Simulation summary

Task: estimate the HSE06 result for Al₂GaIr in Cmcm (on the lattice of CoGaAl2).
Answer: calculated electronic band gap 0.00 eV

Task: estimate the PBEsol result for Ti₄SiC₂As in P6̄m2.
Answer: heat of formation -0.93 eV/atom

Q: What does MACE-MPA-0 (machine-learned potential) give for Z phase (CrNbN) (+1% uniaxial strain along [001])?
A: The elastic strain energy is 0.658 meV per atom and the uniaxial normal stress (compression negative) is 2.017 GPa.

Q: What does r2SCAN give for Sr6Al4AsP7 in P1?
A: The average bond length from As to its 2 closest atoms is 2.514 Å.

Task: estimate the r²SCAN-L result for Y₂ZnMg₃Si₄ in Fmmm.
Answer: electronic DOS in a window of about ±0.4 eV centered on the Fermi energy 0.304 states/eV per atom

Task: estimate the HSE06 result for WAs2 in C2/m (+1.2% biaxial strain in the (010) plane).
Answer: volume 17.0 Å³/atom

Q: What does HSE06 give for RhRuCa₂Ge₂ in P4̄m2 (on the lattice of Sr2RuRhGe2)?
A: The electronic DOS in a window of about ±0.2 eV centered on the Fermi energy is 0.487 states/eV per atom.

Q: What does PBEsol give for Ga₃Sc₂YN₆ in P3̄m1?
A: The lowest optical phonon frequency at Γ (imaginary shown as negative) is -76.00 cm^-1.